DFT results

a shorted capacitor of wurtzite Al0.86B0.14N (0001) between Ti(0001) electrodes (8 cation planes thick, ordered alloy with zigzag chains of the rarer cation, hcp Ti strained to fit the film, single domain, at the interface that the polarization points away from) was studied in r2SCAN+rVV10 (remark: not checked against measurements; an electrode reconstructed; an interface reacted), where its area-normalised count of contacts from film boron to electrode titanium equals 1.8 per nm², its length of the shortest contact between boron in the film and titanium in the electrode equals 2.69 Å and its average B(film)–Ti(electrode) contact distance equals 2.69 Å.